{"formula": "LiMg6CrV6O14", "sg": "R-3", "xc": "r2SCAN+U", "shear modulus [GPa]": 113, "Young's modulus [GPa]": 278}
{"formula": "Sr4Ca2PbSnO2", "sg": "Cmmm", "xc": "r2SCAN+rVV10", "shear modulus [GPa]": 43, "Young's modulus [GPa]": 102}
{"formula": "Cu3Fe2W2O12", "sg": "Pn-3", "xc": "r2SCAN+U", "shear modulus [GPa]": 105, "Young's modulus [GPa]": 270}
{"formula": "CoSn2", "sg": "I4/mcm", "xc": "DFT (r2SCAN)", "shear modulus [GPa]": 67, "Young's modulus [GPa]": 165}
{"formula": "Ga3MoO6", "sg": "Ia-3", "xc": "DFT (r2SCAN)", "shear modulus [GPa]": 75, "Young's modulus [GPa]": 201}
{"formula": "Ta4O5", "sg": "P4_2/nmc", "xc": "DFT (r2SCAN)", "shear modulus [GPa]": 139, "Young's modulus [GPa]": 356}
{"formula": "MnCo2B2", "sg": "Cmmm", "xc": "DFT (r2SCAN)", "shear modulus [GPa]": 130, "Young's modulus [GPa]": 322}
{"formula": "Mn4FeCo7Zn8", "sg": "P1", "xc": "DFT (r2SCAN)", "shear modulus [GPa]": 60, "Young's modulus [GPa]": 155}
{"formula": "YFeSi", "sg": "P4/nmm", "xc": "DFT (r2SCAN)", "shear modulus [GPa]": 59, "Young's modulus [GPa]": 146}
{"formula": "BiGaO3", "sg": "Pnma", "xc": "DFT (r2SCAN)", "shear modulus [GPa]": 79, "Young's modulus [GPa]": 207}
{"formula": "Tl9InTe6", "sg": "I4/m", "xc": "r2SCAN+rVV10", "shear modulus [GPa]": 14.7, "Young's modulus [GPa]": 38}
{"formula": "CsNa2SbSe4", "sg": "I-42m", "xc": "r2SCAN+rVV10", "shear modulus [GPa]": 8, "Young's modulus [GPa]": 21}
{"formula": "rutile-type IrO2", "xc": "DFT-PBEsol", "shear modulus [GPa]": 106, "Young's modulus [GPa]": 283}
{"formula": "Ni4Si3B", "sg": "Pm", "xc": "DFT (r2SCAN)", "shear modulus [GPa]": 90, "Young's modulus [GPa]": 233}
{"formula": "VMn7C", "sg": "P4/mmm", "xc": "DFT (r2SCAN)", "shear modulus [GPa]": 71, "Young's modulus [GPa]": 175}
{"formula": "Zr2AgB3", "sg": "R3m", "xc": "DFT (r2SCAN)", "shear modulus [GPa]": 101.6, "Young's modulus [GPa]": 252}
{"formula": "Ti7Mn4Co4Ga", "sg": "P-43m", "xc": "DFT (r2SCAN)", "shear modulus [GPa]": 102, "Young's modulus [GPa]": 262}
{"formula": "ThZr2Fe9", "sg": "R-3m", "xc": "DFT (r2SCAN)", "shear modulus [GPa]": 78, "Young's modulus [GPa]": 196}
{"formula": "Mn3Cu2Be11", "sg": "Pm-3m", "xc": "DFT (r2SCAN)", "shear modulus [GPa]": 75, "Young's modulus [GPa]": 187}
{"formula": "ZrTi3CrMn3Fe4", "sg": "Cm", "xc": "DFT (r2SCAN)", "shear modulus [GPa]": 82, "Young's modulus [GPa]": 197}
{"formula": "FeSb2O4", "sg": "P42/mbc", "xc": "r2SCAN+U+rVV10", "shear modulus [GPa]": 17, "Young's modulus [GPa]": 46}
{"formula": "La4NiHfTiN7", "sg": "P4_2mc", "xc": "DFT-PBEsol", "shear modulus [GPa]": 49, "Young's modulus [GPa]": 131}
{"formula": "Fe2InO4", "sg": "Cm", "xc": "r2SCAN+U", "shear modulus [GPa]": 50, "Young's modulus [GPa]": 135}
{"formula": "MnBr2", "sg": "P-3m1", "xc": "r2SCAN+U+rVV10", "shear modulus [GPa]": 12, "Young's modulus [GPa]": 31}